At the revTPSS level, Y2CdSe4 in P3m1 shows a volume of 34 Å3/atom.

At the vdW-DF-cx level, InAl₅N₆ (indium aluminum nitride) in Cm, monoclinic (+1.2% (100) biaxial strain) shows a calculated lowest direct band-gap energy E_dir of 2.784 eV.